DFT results

nonpolar orthorhombic Pbcn polymorph of HfO<sub>2</sub> at cation fractions of 3.12% Ca and 3.12% W, stress-free, one quasi-random Hf30CaWO64 cell
functional: r2SCAN+rVV10
effective coordination of Ca atoms: 5.9
mean bond length around Ca: 2.265 angstrom
effective coordination of Hf atoms: 5.8
mean bond length around Hf: 2.078 angstrom
effective coordination of W atoms: 5.6
mean bond length around W: 1.915 angstrom

polar Pca2₁ Hf<sub>0.5</sub>Zr<sub>0.5</sub>O<sub>2</sub> with cation-site fractions of 3.12% Ca and 6.25% Ta, stress-free, one quasi-random Zr15Hf14Ta2CaO64 cell
functional: r2SCAN+rVV10
effective coordination of Ca atoms: 6.8
mean bond length around Ca: 2.297 angstrom
effective coordination of O atoms: 3.4
mean bond length around O: 2.131 angstrom

Hf<sub>0.25</sub>Zr<sub>0.75</sub>O<sub>2</sub> + 6.25 at.% Ca (cation basis), orthorhombic Pbca, antipolar, with 3.12% of O sites empty to balance the dopant charge, stress-free, one quasi-random Zr23Hf7Ca2O62 cell
functional: r2SCAN+rVV10
effective coordination of Ca atoms: 5.8
mean bond length around Ca: 2.314 angstrom
effective coordination of Zr atoms: 6.6
mean bond length around Zr: 2.141 angstrom
effective coordination of Hf atoms: 6.7
mean bond length around Hf: 2.128 angstrom

rock-salt BaO with 4 Ca for Ba in 16 formula units, one quasi-random cell, stress-free, space group P1
functional: r2SCAN+rVV10
remark: not checked against measurements
Ca-site ECoN: 5.2
max. Ca displacement from ideal site: 0.40 angstrom
max. O displacement from ideal site: 0.39 angstrom